Calculated properties

Calculations on Co_i in monoclinic HfO2 (space group No. 14) (charge +2, spin 1/2, about Ci symmetry, nucleus: Hf with 7 O at 2.05 to 2.23 Å and 1 Co at 2.53 Å, 2.53 Å from the atom with the most spin, mean of 2 alike) with HSE (remark: hardly checked against measurements for such a metal; the isotropic part lacks core polarization) yield a smallest-magnitude principal value of the ¹⁷⁷Hf hyperfine tensor of -0.01 MHz, a hafnium-177 hyperfine interaction tensor eigenvalue with the middle absolute value of -0.65 MHz and a hafnium-177 hyperfine interaction tensor eigenvalue farthest from zero of -1.04 MHz.